Computed values

## bare TiN(100), reaction [C2H3O2]* + Mo(NtBu)2(NMe2)2 → NMe2* + [C2H3O2]Mo(NtBu)2(NMe2)* (Mo(NtBu)2(NMe2)2 = bis(tert-butylimido)bis(dimethylamido)molybdenum) at a full inhibitor layer of acetic acid (bound by AcOH → C2H3O2* + ½ H2; 5.6 per nm²), less one molecule per cell,, 1.78 nm² cell
rev-vdW-DF2//r2SCAN+rVV10 results
remark: not checked against measurements; other bonds change too
transition-state energy referenced to the reactants at infinite separation: 1.38 eV
E$_{a}$ from the adsorbed state: 2.33 eV
reaction energy from the separated reactants to the adsorbed products: 0.16 eV

## amorphous phase of As$_{2}$Se$_{3}$, reaction As-As + H2O → As-OH + H-As of one molecule with one As-As bond, at one 2.52 Å bond picked for a low transition state, with the attacked As bonded to 2 Se and 1 As, and the leaving As to 2 Se and 1 As at angles of 86° and 96° to the bond
r2SCAN on r2SCAN+rVV10 geometries results
remark: barely checked against measurements; a learned potential made the glass; other bonds change too; probably about 0.2 eV too low, to judge by coupled cluster on molecules; the highest of 2 saddles; includes a lasting rearrangement of the glass
E(TS) − E(free molecule) − E(empty glass): 1.41 eV

## pristine Cu(111), reaction C5H7O2* + H2O → Hacac + OH* at a full inhibitor layer of acetylacetone (enol) (bound by Hacac → C5H7O2* + ½ H2; 2.7 per nm²), 1.48 nm² cell
optB88-vdW//r2SCAN+rVV10 results
remark: r2SCAN+rVV10 missed its lab check on layers' densities and losses; from a constrained structure, not a true saddle
transition-state energy referenced to the reactants at infinite separation: -0.05 eV

## amorphous Ta$_{2}$O$_{5}$ with 4.7 OH/nm², reaction O-H* + HfCpCl3 → O-Hf(C5H5)Cl2* + HCl (HfCpCl3 = trichloro(cyclopentadienyl)hafnium), 1.27 nm² cell
rev-vdW-DF2//r2SCAN+rVV10 results
remark: r2SCAN+rVV10 missed its lab check on barriers; one patch of a glass that a learned potential made; other bonds change too; the slab has a lower form
transition-state energy referenced to the reactants at infinite separation: -0.87 eV

## amorphous hydrogenated silicon carbonitride (a-SiCN:H) containing 39 at.% hydrogen (Si$_{36}$N$_{22}$C$_{28}$H$_{54}$ model), reaction Si-N + HBr → Si-Br + H-N of one molecule with one Si-N bond, at one 1.77 Å bond picked as typical, with the attacked Si bonded to 3 N and 1 C, and the leaving N to 3 Si at angles of 118° and 122° to the bond
PBE0-D3(BJ) on r2SCAN+rVV10 geometries results
remark: barely checked against measurements; the glass is a bond-switching model; probably about 0.2 eV too low, to judge by coupled cluster on molecules; the highest of 2 saddles
E(TS) − E(free molecule) − E(empty glass): 0.06 eV

## a-Si$_{3}$N$_{4}$ with an areal density of 4.3 per nm² for NH$_{2}$ and 4.3 per nm² for NH, reaction WF6 → WF5* + F* (opening one of the surface's Si-N bonds), 1.16 nm² cell
rev-vdW-DF2//r2SCAN+rVV10 results
remark: r2SCAN+rVV10 missed its lab check on barriers; a higher saddle may lie on the way; an unconfirmed saddle; its edge-sharing tetrahedra may be unusually reactive; one patch of a glass that a learned potential made; the slab has a lower form
transition-state energy referenced to the reactants at infinite separation: -0.32 eV

## porous OSG (SiCOH) with CH3/Si = 2/3 (Si$_{27}$C$_{18}$O$_{45}$H$_{54}$ cell), reaction Si-CH3 + NH3 → Si-NH2 + CH4 of one molecule with one Si-CH3 bond, mean over 3 typical bonds
rev-vdW-DF2 on r2SCAN+rVV10 geometries results
remark: barely checked against measurements; the glass is a bond-switching model; probably about 0.2 eV too low, to judge by coupled cluster on molecules
E(TS) − E(free molecule) − E(empty glass): 2.12 eV
energy barrier relative to the most stable pre-reaction complex at the bond: 2.43 eV

## amorphous SiO2 with 4.1 OH per nm², reaction [C4H9O3P]H* + HfCp2Me2 → [C4H9O3P]Hf(C5H5)2Me* + CH4 (HfCp2Me2 = bis(cyclopentadienyl)dimethylhafnium) at a full inhibitor layer of butylphosphonic acid (bound by BuPO3H2 + OH* → PC4H10O3* + H2O; 3.4 per nm²), 1.45 nm² cell
rev-vdW-DF2//r2SCAN+rVV10 results
remark: not checked against measurements; one patch of a glass that a learned potential made; the slab has a lower form
transition-state energy referenced to the reactants at infinite separation: -0.06 eV
E$_{a}$ from the adsorbed state: 0.71 eV
reaction energy from the separated reactants to the adsorbed products: -1.78 eV
overall reaction energy, separated reactants to separated products: -1.96 eV

## amorphous Al2O3 with 7.2 OH per nm², reaction O-H* + MoCp2H2 → O-MoH2(C5H5)* + CpH (MoCp2H2 = bis(cyclopentadienyl)dihydridomolybdenum) at a full inhibitor layer of (dimethylamino)trimethylsilane (bound by SiMe3(NMe2) + H* → SiC3H9* + C2H7N; 2.7 per nm²), 1.11 nm² cell
r2SCAN+rVV10 results
remark: not checked against measurements; from a constrained structure, not a true saddle; one patch of a glass that a learned potential made; the slab has a lower form
transition-state energy referenced to the reactants at infinite separation: 3.92 eV
E$_{a}$ from the adsorbed state: 4.56 eV
shift of the transition-state energy by the inhibitor, inhibited less uninhibited surface, each at its best site: 3.31 eV

## pristine W(110), reaction Mo(CO)6 → Mo(CO)5* + CO* at a full inhibitor layer of bis(dimethylamino)dimethylsilane (bound by SiMe2(NMe2)2 → SiC4H12N* + C2H6N*; 1.3 per nm²), less one molecule per cell,, 1.48 nm² cell
rev-vdW-DF2//r2SCAN+rVV10 results
remark: not checked against measurements; an unconfirmed saddle
transition-state energy referenced to the reactants at infinite separation: -4.51 eV
E$_{a}$ from the adsorbed state: 0.05 eV
shift of the transition-state energy by the inhibitor, inhibited less uninhibited surface, each at its best site: 0.34 eV

## amorphous HfO2 with 6.7 OH per nm², reaction [C5H7O2]* + Ru(tmm)(CO)3 → [C5H7O2]Ru(tmm)(CO)2* + CO (Ru(tmm)(CO)3 = tricarbonyl(trimethylenemethane)ruthenium) at a full inhibitor layer of acetylacetone (enol) (bound by Hacac + OH* → C5H7O2* + H2O; 3.3 per nm²), less one molecule per cell,, 1.19 nm² cell
ωB97M-V//r2SCAN+rVV10 results
remark: not checked against measurements; an unconfirmed saddle; one patch of a glass that a learned potential made
transition-state energy referenced to the reactants at infinite separation: 1.48 eV
E$_{a}$ from the adsorbed state: 2.06 eV

## Si(100)-(2×1) with two H per dimer, one on each dimer atom, reaction Mo(NMe2)4 → Mo(NMe2)3* + NMe2* (opening one of the surface's Si-Si bonds; Mo(NMe2)4 = tetrakis(dimethylamido)molybdenum), 1.18 nm² cell
optB88-vdW//r2SCAN+rVV10 results
remark: r2SCAN+rVV10 missed its lab check on barriers; a higher saddle may lie on the way; a structure isn't fully relaxed; an unconfirmed saddle
transition-state energy referenced to the reactants at infinite separation: 0.08 eV

## Cu native-oxide surrogate, Cu$_{2}$O(100) with 5.6 bridging OH per square nanometer, reaction [C4H9S]* + Ru(EtCp)2 → EtCp* + [C4H9S]Ru(EtCp) (Ru(EtCp)2 = bis(ethylcyclopentadienyl)ruthenium) at a full inhibitor layer of butanethiol (bound by BuSH + OH* → C4H9S* + H2O; 5.6 per nm²), 1.43 nm² cell
optB88-vdW//r2SCAN+rVV10 results
remark: not checked against measurements; a surface atom is drawn up, over an unknown barrier; an inhibitor lifts off the surface, over an unknown barrier; from a constrained structure, not a true saddle
transition-state energy referenced to the reactants at infinite separation: 5.46 eV

## hydroxylated monoclinic ZrO$_{2}$ (-111) surface with a bridging OH density of 4.5 nm⁻², reaction O-H* + HfCpCl3 → O-Hf(C5H5)Cl2* + HCl (HfCpCl3 = trichloro(cyclopentadienyl)hafnium), 1.33 nm² cell
HSE06-D3(BJ)//r2SCAN+rVV10 results
remark: r2SCAN+rVV10 missed its lab check on barriers; a higher saddle may lie on the way; an unconfirmed saddle
transition-state energy referenced to the reactants at infinite separation: -1.68 eV

## amorphous Hf2Si2O5N2, reaction Si-O + HF → Si-F + H-O of one molecule with one Si-O bond, at one 1.64 Å bond picked for a low transition state and for a low product, with the attacked Si bonded to 3 O and 1 N, and the leaving O to 1 Si and 2 Hf at angles of 90° and 138° to the bond
r2SCAN on r2SCAN+rVV10 geometries results
remark: barely checked against measurements; a learned potential made the glass; other bonds change too; probably about 0.2 eV too low, to judge by coupled cluster on molecules; the search is unsure in glasses with a metal; the attacked bond doesn't fully break
E(TS) − E(free molecule) − E(empty glass): -0.30 eV
energy barrier relative to the most stable pre-reaction complex at the bond: 0.13 eV

## pristine Mo(110), reaction Mo(PhEt)2 → Mo(PhEt)* + PhEt* (Mo(PhEt)2 = bis(ethylbenzene)molybdenum) at a full inhibitor layer of butylphosphonic acid (bound by BuPO3H2 → PC4H10O3* + ½ H2; 5.9 per nm²), 1.54 nm² cell
r2SCAN+rVV10 results
remark: not checked against measurements; a structure isn't fully relaxed; a surface atom is drawn up, over an unknown barrier; from a constrained structure, not a true saddle; its electronic state is in doubt
transition-state energy referenced to the reactants at infinite separation: 8.50 eV
E$_{a}$ from the adsorbed state: 9.02 eV
shift of the transition-state energy by the inhibitor, inhibited less uninhibited surface, each at its best site: 11.76 eV

## amorphous SiBCN with 8% H (modelled as Si28B24N54C8H10), reaction Si-N + NH3 → Si-NH2 + H-N of one molecule with one Si-N bond, at one 1.74 Å bond picked as typical, with the attacked Si bonded to 4 N, and the leaving N to 1 B and 2 Si at angles of 116° and 121° to the bond
rev-vdW-DF2 on r2SCAN+rVV10 geometries results
remark: barely checked against measurements; the glass is a bond-switching model; other bonds change too; this glass's gap and easiest reactions may be those of defects; probably about 0.2 eV too low, to judge by coupled cluster on molecules; the attacked bond doesn't fully break
E(TS) − E(free molecule) − E(empty glass): 2.20 eV
energy barrier relative to the most stable pre-reaction complex at the bond: 1.77 eV

## bare Pt(111), reaction MoCl5 → MoCl5* (between the inhibitors) at a full inhibitor layer of trimethoxy(propyl)silane (bound by Si(nPr)(OMe)3 → SiC6H15O3* + ½ H2; 1.8 per nm²), 1.67 nm² cell
rev-vdW-DF2//r2SCAN+rVV10 results
remark: not checked against measurements; the inhibitors move aside, over an unknown barrier; the top may be a constrained point on the way into the layer
transition-state energy referenced to the reactants at infinite separation: -0.73 eV

## bare Ru(0001), reaction [C2H5O]* + HfCp(NMe2)3 → NMe2* + [C2H5O]Hf(C5H5)(NMe2)2 (HfCp(NMe2)3 = (cyclopentadienyl)tris(dimethylamido)hafnium) at a full inhibitor layer of ethanol (bound by EtOH → C2H5O* + ½ H2; 5.7 per nm²), less one molecule per cell,, 1.57 nm² cell
optB88-vdW//r2SCAN+rVV10 results
remark: not checked against measurements; from a constrained structure, not a true saddle; the products lie above the transition state
transition-state energy referenced to the reactants at infinite separation: 0.09 eV

## amorphous TiO$_{2}$ with 4.1 OH/nm², reaction Ru(tmm)(CO)3 → Ru(tmm)(CO)2* + CO (Ru(tmm)(CO)3 = tricarbonyl(trimethylenemethane)ruthenium) at a full inhibitor layer of trimethoxy(propyl)silane (bound by Si(nPr)(OMe)3 + H* → SiC5H13O2* + CH4O; 2.0 per nm²), 1.46 nm² cell
r2SCAN+rVV10 results
remark: not checked against measurements; one patch of a glass that a learned potential made
transition-state energy referenced to the reactants at infinite separation: 1.29 eV
E$_{a}$ from the adsorbed state: 1.95 eV
shift of the transition-state energy by the inhibitor, inhibited less uninhibited surface, each at its best site: 0.31 eV
reaction energy from the separated reactants to the adsorbed products: 0.76 eV
overall reaction energy, separated reactants to separated products: 1.03 eV

## amorphous MoO$_{3}$, OH coverage 4.1 nm⁻² (native MoOx model), reaction [C2H3O2]* + Ru(tmm)(CO)3 → [C2H3O2]Ru(tmm)(CO)2* + CO (Ru(tmm)(CO)3 = tricarbonyl(trimethylenemethane)ruthenium) at a full inhibitor layer of acetic acid (bound by AcOH + OH* → C2H3O2* + H2O; 4.1 per nm²), less one molecule per cell,, 1.46 nm² cell
r2SCAN+rVV10 results
remark: not checked against measurements; a structure isn't fully relaxed; an unconfirmed saddle; one patch of a glass that a learned potential made; the reference layer relaxed to a lower form
transition-state energy referenced to the reactants at infinite separation: 1.23 eV
E$_{a}$ from the adsorbed state: 1.81 eV

## a-C:H with 36 at.% H (modeled as C$_{96}$H$_{54}$), reaction C=C + H2O → C(OH)-CH of one molecule with one C=C bond, at one 1.35 Å bond picked for a low transition state, with the attacked C bonded to 3 C, and the double bond's other C to 3 C at angles of 109° and 115° to the bond
rev-vdW-DF2 on r2SCAN+rVV10 geometries results
remark: barely checked against measurements; the glass is a bond-switching model; probably about 0.2 eV too low, to judge by coupled cluster on molecules
E(TS) − E(free molecule) − E(empty glass): 1.63 eV
energy barrier relative to the most stable pre-reaction complex at the bond: 1.74 eV

## fluorosilicate glass (SiOF) with 7% F (modelled as Si36F8O68), reaction Si-O + NH3 → Si-NH2 + H-O of one molecule with one Si-O bond, at one 1.62 Å bond picked as typical, with the attacked Si bonded to 4 O, and the leaving O to 2 Si at an angle of 150° to the bond
PBE0-D3(BJ) on r2SCAN+rVV10 geometries results
remark: barely checked against measurements; the glass is a bond-switching model; probably about 0.2 eV too low, to judge by coupled cluster on molecules
E(TS) − E(free molecule) − E(empty glass): 1.51 eV
energy barrier relative to the most stable pre-reaction complex at the bond: 1.84 eV

## organosilicate glass (SiCOH) with one methyl group to each Si (modelled as Si22C22O33H66), reaction Si-O + H2O → Si-OH + H-O of one molecule with one Si-O bond, mean over 3 typical bonds
r2SCAN+rVV10 results
remark: barely checked against measurements; the glass is a bond-switching model; probably about 0.2 eV too low, to judge by coupled cluster on molecules
E(TS) − E(free molecule) − E(empty glass): 1.26 eV
energy barrier relative to the most stable pre-reaction complex at the bond: 1.61 eV